Simulation summary

Mn solute at the (10-13)[1-210] symmetrical tilt grain boundary in hcp Ru, substituting on the most compressed Ru site, one solute atom per 0.67 nm² by r²SCAN (remark: this method missed its lab check) => ΔE_seg (bulk Ru substitutional reference, negative = exothermic segregation) -0.24 eV
an isolated pair of neutral H and Te atoms, lowest electronic state found, relative to the separate atoms by scalar-relativistic r²SCAN (remark: not checked against measurements) => interaction energy at a separation of 0.6 Å 73.25 eV, interaction energy at a separation of 0.7 Å 44.83 eV, interaction energy at a separation of 0.8 Å 27.26 eV, interaction energy at a separation of 0.9 Å 15.93 eV, interaction energy at a separation of 1 Å 8.578 eV, interaction energy at a separation of 1.1 Å 3.835 eV